MnFr3H6 (Fm-3m) by r2SCAN meta-GGA => bare intraband plasma frequency ħω_p 1.86 eV, energy of the lowest plasmon mode 1.22 eV, width of the transparent window on the high-energy side of the plasmon 2.28 eV, opaque-surface solar absorptance α_sol 76 %, visible light transmittance of a 10 nm film 94 %, mean imaginary dielectric constant ε₂ due to interband transitions at wavelengths of 800 to 2500 nm 2.0
IrRhTiHf (F-43m) by r2SCAN meta-GGA => bare intraband plasma frequency ħω_p 5.72 eV, energy of the lowest plasmon mode 13.14 eV, opaque-surface solar absorptance α_sol 42 %, visible light transmittance of a 10 nm film 43 %, mean imaginary dielectric constant ε₂ due to interband transitions at wavelengths of 800 to 2500 nm 30
Au2Sr3Ge4 (C2/m) by r2SCAN meta-GGA => bare intraband plasma frequency ħω_p 2.87 eV, lowest principal unscreened plasma frequency 1.68 eV, energy of the lowest plasmon mode 12.29 eV, opaque-surface solar absorptance α_sol 55 %, visible light transmittance of a 10 nm film 33 %, hyperbolic window width 0.13 eV
Sn6MgSr (Amm2) by r2SCAN meta-GGA => bare intraband plasma frequency ħω_p 3.94 eV, lowest principal unscreened plasma frequency 3.61 eV, energy of the lowest plasmon mode 12.62 eV, −ε_1/ε_2 at 633 nm 0.39, opaque-surface solar absorptance α_sol 30 %, visible light transmittance of a 10 nm film 15 %
Zn2Pt3Ba3 (Cmcm) by r2SCAN meta-GGA => bare intraband plasma frequency ħω_p 2.38 eV, lowest principal unscreened plasma frequency 2.12 eV, energy of the lowest plasmon mode 9.94 eV, opaque-surface solar absorptance α_sol 51 %, visible light transmittance of a 10 nm film 36 %, hyperbolic window width 0.00 eV
GaZnCu2La (I-4m2) by r2SCAN meta-GGA => bare intraband plasma frequency ħω_p 4.83 eV, lowest principal unscreened plasma frequency 3.98 eV, energy of the lowest plasmon mode 12.76 eV, −ε_1/ε_2 at 633 nm 0.62, opaque-surface solar absorptance α_sol 32 %, visible light transmittance of a 10 nm film 33 %
Rh6Fe2B (Fm-3m) by r2SCAN meta-GGA => bare intraband plasma frequency ħω_p 5.03 eV, energy of the lowest plasmon mode 20.83 eV, −ε_1/ε_2 at 633 nm 0.41, opaque-surface solar absorptance α_sol 30 %, visible light transmittance of a 10 nm film 13 %, mean imaginary dielectric constant ε₂ due to interband transitions at wavelengths of 800 to 2500 nm 59
Rh2HfLa (Cmcm) by r2SCAN meta-GGA => bare intraband plasma frequency ħω_p 4.04 eV, lowest principal unscreened plasma frequency 2.24 eV, energy of the lowest plasmon mode 12.00 eV, −ε_1/ε_2 at 633 nm 0.05, opaque-surface solar absorptance α_sol 44 %, visible light transmittance of a 10 nm film 29 %